We ran r²SCAN on Cd3O2S [Cc] and found that its B0 is 88 GPa.

We ran r²SCAN on Mg8Ag2In [Imm2] and found that its B0 is 49 GPa.